formula; space group; system; functional; remark; result
rhombohedral Ca3Cu2Al7; R-3m; single Al ↔ Cu site swap, charge: 0; DFT (r2SCAN); -; energy to exchange two nearby atoms 0.54 eV
tetragonal BiMnSnO6(210) slab; P42nm; O termination above O, O (out of BiMnSnO2) and BiMnSn, from the bulk band edges; hybrid DFT (HSE06); -; ionization potential 6.76 eV
rhombohedral perovskite LaCrO3(10-11) slab; -; a half-occupied layer of LaO termination above O, from the bulk band edges; hybrid DFT (HSE06); -; ionization potential 5.00 eV
orthorhombic ScTi2N3; Immm; -; DFT (r2SCAN); -; "nearest neighbours (Ti–N) 2.12 Å; nearest neighbours (Sc–N) 2.16 Å"
Ge3As2Se6; R-3m; (0001) surface, ending in Se over As, from the bulk band edges; r2SCAN+rVV10; -; electron affinity 4.45 eV
cubic HfS2; Fd-3m; point defect Li_i, growth conditions giving the lowest defect formation energy; r2SCAN with HSE06 band edges; Its formation energy is below zero at every Fermi level, so either the crystal takes up this defect in bulk, or a competing phase that would limit it isn't listed; "formation energy with Fermi level at valence band top (charge +1) -1.89 eV; formation energy with Fermi level at valence band top (charge 0) -0.46 eV"
θ-Al2O3; C2/m; Ga_Al–V_O pair; DFT (r2SCAN); Ga_Al–v_O(+2) has rearranged away from the named sites; binding energy (positive if they attract) (Ga_Al(0) + v_O(+2) → Ga_Al–v_O(+2)) 0.02 eV
antiperovskite Mn4N; -; dilute point defect Sc_Mn; DFT (r2SCAN); -; "heat of solution at saturation 2.04 eV; change of volume 7.0 Å³ per solute atom"